Relaxed structures from a DFT study of B substituting for Si at the coincidence interface of Si-terminated NiSi2(111) with N-terminated TiN(111)

They can include metastable forms and reference structures, such as a clean host or a free molecule. Learned potentials proposed many of the starting structures, and made any amorphous part.

A slab (N48Ni36Si72Ti36), relaxed in r2SCAN with the first 45 atoms held:
192
Lattice="9.52 3.2978 0 -7.616 6.5957 0 0 0 37.05" pbc="T T F"
Ti 0.306 1.656 12.431
Ti 2.287 3.661 12.417
Ti -0.454 4.377 12.404
Ti -3.348 4.911 12.533
Ti 3.202 8.759 12.548
Ti -2.504 2.222 12.554
Ti 5.094 3.204 12.62
Ti 4.212 5.913 12.556
Ti 1.45 6.527 12.563
Ti -1.447 7.036 12.591
Ti -4.405 7.54 12.559
Ti 0.417 9.352 12.62
N 1.895 2.041 13.598
N -0.888 2.814 13.59
N 1.159 4.834 13.589
N 6.697 3.858 13.659
N -1.688 5.34 13.724
N 0.177 7.631 13.656
N -2.803 8.081 13.655
N 0.099 0.089 13.759
N -3.789 3.319 13.809
N 3.753 4.257 13.755
N -4.71 5.871 13.808
N 3.059 7.093 13.819
Si -4.98 4.329 14.694
Si 1.004 1.163 14.906
Si -1.187 4.036 14.895
Si 2.369 4.491 14.895
Si 6.536 4.207 15.338
Si 0.58 7.601 15.334
Si -3.011 7.752 15.336
Ni -3.132 3.182 15.876
Ni -4.908 6.486 15.88
Ni 2.627 6.594 15.879
Ni 0.74 3.223 16.095
Ni 8.427 3.162 16.114
Ni 4.562 3.312 16.117
Ni -1.251 6.493 16.138
Si -1.142 2.089 16.631
Si 2.664 2.154 16.641
Si 0.696 5.419 16.644
Si -3.08 5.336 16.718
Si 4.481 5.473 16.72
Si -1.163 8.72 16.693
Si 2.723 8.744 16.725
N 1.995 2.125 6.501
N -0.875 2.678 6.5
N -3.729 3.229 6.519
N 6.743 3.775 6.528
N 3.899 4.328 6.516
N 1.04 4.887 6.5
N -1.821 5.434 6.512
N -4.673 5.974 6.518
N 2.943 7.083 6.52
N 0.084 7.636 6.527
N -2.763 8.176 6.526
N 1.985 9.821 6.516
Ti -1.185 1.029 7.331
Ti 3.577 2.682 7.33
Ti 0.719 3.231 7.297
Ti -2.135 3.782 7.318
Ti -4.992 4.33 7.335
Ti 5.484 4.878 7.342
Ti 2.626 5.427 7.323
Ti -0.234 5.98 7.326
Ti -3.091 6.533 7.337
Ti -5.948 7.078 7.322
Ti 1.669 8.173 7.343
Ti -1.185 8.727 7.362
N 0.392 1.575 8.839
N 2.317 3.772 8.839
N -0.547 4.34 8.835
N 5.161 3.218 8.886
N -3.404 4.881 8.879
N -6.265 5.43 8.883
N 7.048 5.429 8.867
N 4.211 5.973 8.883
N 1.366 6.543 8.866
N -1.49 7.083 8.881
N -4.349 7.61 8.866
N 0.394 9.285 8.886
Ti 1.992 2.112 9.978
Ti -0.881 2.685 9.974
Ti 3.897 4.327 10.013
Ti 1.054 4.89 9.973
Ti -1.818 5.434 9.998
Ti -4.674 5.966 10.036
Ti -7.535 6.525 10.014
Ti 5.785 6.53 10.035
Ti 2.951 7.086 10.043
Ti 6.731 3.783 10.067
Ti 0.102 7.642 10.062
Ti -2.767 8.16 10.06
N 0.719 3.228 11.178
N -2.138 3.797 11.239
N 2.64 5.42 11.249
N -5.958 7.066 11.249
N 3.586 2.629 11.268
N -4.992 4.328 11.297
N 8.289 4.347 11.269
N 5.462 4.866 11.301
N -0.192 6.013 11.258
N -3.068 6.52 11.29
N 1.669 8.198 11.3
N -1.184 8.73 11.346
Si -3.104 3.21 18.186
Si -4.943 6.486 18.19
Si 2.647 6.557 18.191
Si 0.746 3.219 18.309
Si 8.411 3.229 18.323
Si 4.518 3.264 18.323
Si -1.185 6.472 18.34
Ni -1.198 2.141 19.03
Ni 2.657 2.069 19.039
Ni -1.163 8.725 19.024
Ni -3.088 5.381 19.092
Ni 0.769 5.442 19.05
Ni 4.521 5.458 19.075
Ni 2.681 8.722 19.101
Si 0.728 1.037 19.807
Si -1.155 4.322 19.813
Si 2.642 4.298 19.787
Si 6.436 4.337 19.795
Si -3.057 7.598 19.816
Si 0.748 7.628 19.812
Si -4.973 4.319 19.856
Si -1.17 2.135 21.368
Si 2.657 2.095 21.372
Si -3.081 5.411 21.402
Si 0.74 5.413 21.379
Si 4.55 5.434 21.377
Si -1.154 8.729 21.37
Si 2.649 8.718 21.406
Ni 0.725 1.037 22.143
Ni 2.654 4.285 22.101
Ni 6.458 4.342 22.113
Ni 0.727 7.614 22.145
Ni -4.974 4.316 22.179
Ni -1.169 4.324 22.152
Ni -3.038 7.621 22.154
Si 0.725 3.23 22.932
Si 4.591 3.242 22.918
Si 8.339 3.237 22.916
Si -4.98 6.538 22.896
Si 2.636 6.492 22.875
Si -3.061 3.217 22.966
Si -1.163 6.489 22.976
Si 2.674 4.302 24.442
Si -4.987 4.336 24.479
Si 6.532 4.384 24.529
Si -3.035 7.629 24.492
Si 0.712 7.584 24.484
Si 0.645 1.095 24.558
Si -1.191 4.245 24.587
Ni 2.634 6.473 25.143
Ni 8.326 3.162 25.186
Ni 0.779 3.294 25.212
Ni 4.623 3.253 25.204
Ni -4.968 6.555 25.159
Ni -3.155 3.254 25.262
Ni -1.18 6.491 25.297
Si 2.647 8.713 25.833
Si 2.673 2.153 25.876
Si -3.116 5.435 26.058
Si 0.74 5.42 26.089
Si 4.519 5.418 26.077
Si -1.146 8.71 26.073
Ni -1.169 2.134 26.505
Si 8.386 3.299 27.545
Si 2.618 6.514 27.464
Si -3.039 3.175 27.596
Si 0.72 3.155 27.57
Si 4.57 3.246 27.561
Si -4.995 6.534 27.551
Si -1.15 6.543 27.672
Ni 2.631 8.649 28.003
Ni 2.74 2.128 28.052
Ni -3.088 5.402 28.343
Ni 0.78 5.396 28.422
Ni 4.464 5.449 28.413
Ni -1.144 8.753 28.377
Ni 0.744 1.017 28.843
Si -1.155 2.118 28.982
Si 0.84 7.727 29.147
Si 6.281 4.282 29.185
Si -5.069 4.453 29.152
Si -1.197 4.48 29.179
Si -3.125 7.614 29.151
Si 2.538 3.943 29.333
Si 2.673 6.1 30.072
Si 2.68 9.019 30.333
Si 2.447 1.716 30.377

A slab (BN48Ni36Si71Ti36), relaxed in r2SCAN with the first 45 atoms held:
192
Lattice="9.52 3.2978 0 -7.616 6.5957 0 0 0 37.05" pbc="T T F"
Ti 0.306 1.656 12.431
Ti 2.287 3.661 12.417
Ti -0.454 4.377 12.404
Ti -3.348 4.911 12.533
Ti 3.202 8.759 12.548
Ti -2.504 2.222 12.554
Ti 5.094 3.204 12.62
Ti 4.212 5.913 12.556
Ti 1.45 6.527 12.563
Ti -1.447 7.036 12.591
Ti -4.405 7.54 12.559
Ti 0.417 9.352 12.62
N 1.895 2.041 13.598
N -0.888 2.814 13.59
N 1.159 4.834 13.589
N 6.697 3.858 13.659
N -1.688 5.34 13.724
N 0.177 7.631 13.656
N -2.803 8.081 13.655
N 0.099 0.089 13.759
N -3.789 3.319 13.809
N 3.753 4.257 13.755
N -4.71 5.871 13.808
N 3.059 7.093 13.819
Si -4.98 4.329 14.694
Si 1.004 1.163 14.906
Si -1.187 4.036 14.895
Si 2.369 4.491 14.895
Si 6.536 4.207 15.338
Si 0.58 7.601 15.334
Si -3.011 7.752 15.336
Ni -3.132 3.182 15.876
Ni -4.908 6.486 15.88
Ni 2.627 6.594 15.879
Ni 0.74 3.223 16.095
Ni 8.427 3.162 16.114
Ni 4.562 3.312 16.117
Ni -1.251 6.493 16.138
Si -1.142 2.089 16.631
Si 2.664 2.154 16.641
Si 0.696 5.419 16.644
Si -3.08 5.336 16.718
Si 4.481 5.473 16.72
Si -1.163 8.72 16.693
Si 2.723 8.744 16.725
B 1.036 4.925 5.024
N 1.04 4.887 6.378
N 1.975 2.135 6.52
N -0.851 2.679 6.519
N -3.717 3.232 6.521
N 6.744 3.775 6.525
N 3.885 4.347 6.536
N -1.8 5.446 6.532
N -4.673 5.973 6.514
N 2.944 7.058 6.538
N 0.075 7.615 6.545
N -2.772 8.183 6.529
N 1.983 9.81 6.519
Ti -2.133 3.782 7.342
Ti -4.978 4.334 7.348
Ti 8.333 4.311 7.346
Ti -5.95 7.062 7.337
Ti 3.577 2.682 7.353
Ti 0.707 3.163 7.379
Ti 5.5 4.883 7.356
Ti 2.692 5.448 7.408
Ti -0.288 6.027 7.414
Ti -3.103 6.543 7.35
Ti 1.669 8.171 7.363
Ti -1.196 8.737 7.375
N 0.394 1.583 8.818
N 2.308 3.778 8.827
N -0.538 4.342 8.823
N 5.16 3.216 8.873
N -3.405 4.878 8.866
N -6.266 5.431 8.87
N 7.046 5.43 8.854
N 4.203 5.972 8.861
N 1.364 6.534 8.853
N -1.485 7.077 8.86
N -4.347 7.61 8.852
N 0.396 9.285 8.872
Ti 2.002 2.115 10.002
Ti -0.889 2.687 9.998
Ti 3.898 4.316 10.037
Ti 1.052 4.889 9.987
Ti -1.825 5.425 10.021
Ti -4.672 5.966 10.041
Ti -7.532 6.537 10.02
Ti 5.772 6.523 10.038
Ti 6.731 3.784 10.074
Ti 2.944 7.096 10.061
Ti 0.11 7.648 10.081
Ti -2.76 8.153 10.065
N 0.718 3.227 11.182
N -2.144 3.797 11.242
N 3.59 2.625 11.271
N -4.993 4.33 11.298
N 8.287 4.346 11.271
N 5.463 4.866 11.302
N 2.641 5.421 11.253
N -0.192 6.015 11.262
N -3.07 6.519 11.291
N -5.958 7.065 11.251
N 1.67 8.202 11.303
N -1.183 8.73 11.346
Si -3.107 3.211 18.186
Si -4.945 6.491 18.189
Si 2.648 6.56 18.19
Si 0.738 3.222 18.308
Si 8.409 3.229 18.322
Si 4.512 3.272 18.325
Si -1.189 6.475 18.339
Ni -1.204 2.14 19.036
Ni 2.648 2.076 19.037
Ni 0.77 5.447 19.041
Ni -1.169 8.729 19.023
Ni -3.093 5.38 19.086
Ni 4.521 5.465 19.09
Ni 2.683 8.724 19.097
Si 0.724 1.037 19.81
Si -1.155 4.327 19.803
Si 2.638 4.304 19.789
Si 6.433 4.336 19.806
Si -3.067 7.6 19.807
Si 0.747 7.633 19.802
Si -4.975 4.328 19.869
Si -1.179 2.136 21.375
Si 2.641 2.101 21.37
Si -3.086 5.413 21.396
Si 0.745 5.422 21.37
Si 4.547 5.447 21.395
Si -1.167 8.731 21.369
Si 2.646 8.724 21.404
Ni 0.714 1.036 22.147
Ni -1.16 4.338 22.131
Ni 2.65 4.295 22.108
Ni 6.45 4.337 22.135
Ni -3.06 7.616 22.132
Ni 0.723 7.622 22.127
Ni -4.977 4.338 22.204
Si -3.051 3.227 22.943
Si 0.725 3.227 22.928
Si 4.575 3.229 22.911
Si 8.338 3.23 22.935
Si 2.628 6.505 22.88
Si -4.995 6.558 22.936
Si -1.171 6.508 22.953
Si 2.666 4.309 24.452
Si -4.987 4.359 24.507
Si 6.531 4.377 24.549
Si -3.061 7.641 24.471
Si 0.715 7.593 24.468
Si 0.636 1.091 24.582
Si -1.172 4.275 24.551
Ni 2.626 6.494 25.149
Ni 8.33 3.139 25.212
Ni 4.602 3.232 25.189
Ni -3.113 3.272 25.219
Ni 0.771 3.289 25.198
Ni -4.98 6.599 25.222
Ni -1.19 6.523 25.258
Si 2.649 8.686 25.911
Si 2.655 2.206 25.984
Si -3.106 5.445 26.03
Si 0.743 5.431 26.033
Si 4.527 5.425 25.981
Si -1.175 8.725 26.079
Ni -1.12 2.077 26.528
Si -3.023 3.189 27.531
Si 0.673 3.196 27.581
Si 8.405 3.209 27.563
Si 4.581 3.259 27.577
Si 2.607 6.452 27.558
Si -5.017 6.597 27.586
Si -1.196 6.57 27.612
Ni 2.675 8.604 28.107
Ni 2.697 2.239 28.218
Ni 4.523 5.445 28.224
Ni -3.115 5.43 28.295
Ni 0.66 5.426 28.281
Ni -1.142 8.756 28.393
Ni 0.63 1.049 28.716
Si -1.295 2.093 28.972
Si -1.206 4.462 29.123
Si 0.785 7.626 29.081
Si -3.079 7.655 29.103
Si 4.51 7.621 29.187
Si 6.169 4.252 29.369
Si 2.345 1.065 30.184
Si 2.69 9.017 30.388
Si 4.557 5.595 30.556

A slab (BN48Ni36Si71Ti36), relaxed in r2SCAN with the first 45 atoms held:
192
Lattice="9.52 3.2978 0 -7.616 6.5957 0 0 0 37.05" pbc="T T F"
Ti 0.306 1.656 12.431
Ti 2.287 3.661 12.417
Ti -0.454 4.377 12.404
Ti -3.348 4.911 12.533
Ti 3.202 8.759 12.548
Ti -2.504 2.222 12.554
Ti 5.094 3.204 12.62
Ti 4.212 5.913 12.556
Ti 1.45 6.527 12.563
Ti -1.447 7.036 12.591
Ti -4.405 7.54 12.559
Ti 0.417 9.352 12.62
N 1.895 2.041 13.598
N -0.888 2.814 13.59
N 1.159 4.834 13.589
N 6.697 3.858 13.659
N -1.688 5.34 13.724
N 0.177 7.631 13.656
N -2.803 8.081 13.655
N 0.099 0.089 13.759
N -3.789 3.319 13.809
N 3.753 4.257 13.755
N -4.71 5.871 13.808
N 3.059 7.093 13.819
Si -4.98 4.329 14.694
Si 1.004 1.163 14.906
Si -1.187 4.036 14.895
Si 2.369 4.491 14.895
Si 6.536 4.207 15.338
Si 0.58 7.601 15.334
Si -3.011 7.752 15.336
Ni -3.132 3.182 15.876
Ni -4.908 6.486 15.88
Ni 2.627 6.594 15.879
Ni 0.74 3.223 16.095
Ni 8.427 3.162 16.114
Ni 4.562 3.312 16.117
Ni -1.251 6.493 16.138
Si -1.142 2.089 16.631
Si 2.664 2.154 16.641
Si 0.696 5.419 16.644
Si -3.08 5.336 16.718
Si 4.481 5.473 16.72
Si -1.163 8.72 16.693
Si 2.723 8.744 16.725
B 1.353 6.542 6.133
N 1.08 5.119 6.434
N 2.721 7.014 6.445
N 1.99 2.167 6.483
N -0.86 2.717 6.483
N 6.765 3.749 6.506
N -4.71 5.958 6.496
N 5.753 6.526 6.497
N 0.257 7.489 6.455
N -2.735 8.162 6.505
N 3.891 4.338 6.564
N -1.818 5.439 6.56
N 1.982 9.817 6.564
Ti 0.731 3.301 7.228
Ti -2.178 3.772 7.344
Ti -5.944 7.126 7.348
Ti 4.465 7.61 7.259
Ti -1.146 8.695 7.29
Ti -1.175 1.076 7.352
Ti 3.607 2.66 7.354
Ti 5.515 4.852 7.362
Ti -3.137 6.52 7.355
Ti 2.728 5.346 7.569
Ti -0.367 5.946 7.566
Ti 1.689 8.311 7.584
N 0.396 1.605 8.797
N 5.182 3.201 8.836
N 2.305 3.777 8.804
N -0.542 4.341 8.805
N -3.432 4.873 8.831
N 7.048 5.432 8.816
N 4.204 5.983 8.842
N -1.485 7.085 8.846
N -4.353 7.613 8.815
N 3.253 8.724 8.848
N 0.394 9.278 8.849
N 1.366 6.55 8.938
Ti 1.998 2.14 9.985
Ti -0.875 2.698 9.981
Ti 1.051 4.899 10.037
Ti -1.864 5.422 10.04
Ti -4.686 5.964 10.036
Ti 5.76 6.516 10.034
Ti 6.742 3.776 10.067
Ti 3.924 4.306 10.057
Ti -7.527 6.565 10.059
Ti 2.942 7.092 10.095
Ti 0.11 7.644 10.118
Ti -2.758 8.151 10.061
N 0.717 3.224 11.183
N -2.147 3.794 11.241
N 3.59 2.62 11.27
N -4.987 4.332 11.3
N 8.283 4.353 11.27
N 5.472 4.866 11.304
N 2.65 5.415 11.262
N -0.201 6.014 11.272
N -3.079 6.521 11.292
N -5.953 7.073 11.252
N 1.67 8.21 11.314
N -1.188 8.734 11.348
Si -3.107 3.209 18.186
Si -4.945 6.489 18.189
Si 2.648 6.558 18.19
Si 0.738 3.22 18.308
Si 8.409 3.227 18.323
Si 4.513 3.271 18.325
Si -1.189 6.474 18.34
Ni -1.204 2.138 19.036
Ni 2.648 2.074 19.037
Ni 0.769 5.445 19.042
Ni -1.169 8.727 19.023
Ni -3.092 5.379 19.086
Ni 4.522 5.463 19.091
Ni 2.683 8.722 19.097
Si 0.724 1.035 19.81
Si -1.156 4.325 19.803
Si 2.638 4.302 19.789
Si 6.433 4.334 19.806
Si -3.067 7.597 19.807
Si 0.747 7.631 19.803
Si -4.975 4.327 19.869
Si -1.179 2.133 21.375
Si 2.641 2.098 21.371
Si -3.086 5.41 21.396
Si 0.746 5.419 21.37
Si 4.547 5.444 21.396
Si -1.166 8.728 21.369
Si 2.646 8.721 21.404
Ni 0.714 1.033 22.147
Ni -1.16 4.334 22.131
Ni 2.65 4.291 22.108
Ni 6.45 4.334 22.135
Ni -3.06 7.613 22.132
Ni 0.723 7.619 22.127
Ni -4.977 4.335 22.204
Si -3.051 3.224 22.942
Si 0.725 3.224 22.928
Si 4.575 3.225 22.911
Si 8.338 3.227 22.935
Si 2.628 6.502 22.88
Si -4.994 6.555 22.936
Si -1.171 6.505 22.953
Si 2.666 4.304 24.452
Si -4.987 4.355 24.507
Si 6.531 4.373 24.549
Si -3.061 7.636 24.471
Si 0.715 7.588 24.468
Si 0.636 1.087 24.582
Si -1.172 4.271 24.551
Ni 2.626 6.49 25.148
Ni 8.33 3.135 25.212
Ni 4.602 3.228 25.189
Ni -3.113 3.268 25.219
Ni 0.771 3.285 25.197
Ni -4.98 6.594 25.222
Ni -1.19 6.519 25.259
Si 2.649 8.682 25.911
Si 2.655 2.201 25.984
Si -3.106 5.441 26.03
Si 0.743 5.426 26.033
Si 4.527 5.42 25.981
Si -1.175 8.72 26.079
Ni -1.121 2.072 26.527
Si -3.023 3.184 27.531
Si 0.673 3.19 27.581
Si 8.406 3.205 27.563
Si 4.581 3.254 27.577
Si 2.607 6.447 27.557
Si -5.017 6.592 27.586
Si -1.196 6.565 27.612
Ni 2.674 8.599 28.106
Ni 2.698 2.234 28.217
Ni 4.523 5.44 28.224
Ni -3.115 5.425 28.295
Ni 0.66 5.421 28.28
Ni -1.141 8.752 28.393
Ni 0.632 1.043 28.718
Si -1.294 2.087 28.97
Si -1.205 4.457 29.123
Si 0.785 7.62 29.081
Si -3.078 7.65 29.103
Si 4.51 7.616 29.187
Si 6.169 4.247 29.37
Si 2.348 1.061 30.186
Si 2.69 9.012 30.386
Si 4.557 5.59 30.556
